First-principles data

r2SCAN predicts that ferroelectric lithium niobate (R3c) ((0001) in-plane biaxial strain of +1%, no out-of-plane cell relaxation) has an average nearest-neighbor distance of 1.921 Å, a smallest first-neighbour distance of oxygen of 1.880 Å and a maximum first-shell O–neighbour separation r_max of 2.251 Å. WC gives CaZrN2 (R-3m) (at 4 GPa) a cell volume per atom of 13 Å^3/atom. PET-OMat-S (machine-learned potential) predicts that Cu2HgGeS2Te2 (Fmm2) (ε_biax = +0.8% in the (010) plane) has a softest optical mode frequency at q = 0 (negative if unstable) of 21.02 cm-1. PBEsol predicts that BSiAsN4 (R3) has a calculated minimum direct band gap of 3.848 eV. optB88-vdW predicts that Hf2ZrTiS4Se4 (C2/m) has an E_f of -1.6 eV atom⁻¹. GFN1-xTB (tight binding) gives Pb3HgTe4 (C2/m) (remark: without LO-TO splitting) a highest-frequency Γ mode without LO–TO splitting of 157 cm-1. HSE06+D3 gives PdS2Cl6 (P-1) (under 4 GPa pressure) a softest optical mode frequency at q = 0 (negative if unstable) of 63.15 cm-1. PBEsol gives BaScAgTe3 (Cmcm) (remark: doubtful: the gap is so narrow that the bands may be inverted) a mh* (harmonic average over directions) of 0.243 m0. vdW-DF3-opt1 predicts that NaFeS3 (R-3) (ε_biax = +2% in the (0001) plane) has a cell volume per atom of 19 Å^3/atom. SevenNet-0 (machine-learned potential) predicts that Sc2CuSn (P4/mmm) (remark: doubtful: it relaxed to a cell whose proportions differ from the given one's by over 8%; without LO-TO splitting) has a highest-frequency Γ mode without LO–TO splitting of 164 cm-1. PBEsol gives Ti3C2N (I4/mmm) (remark: without LO-TO splitting) a highest-frequency Γ mode without LO–TO splitting of 656 cm-1. r2SCAN predicts that LiZn2GaO4 (I-42m) has a cell volume per atom of 11 Å^3/atom.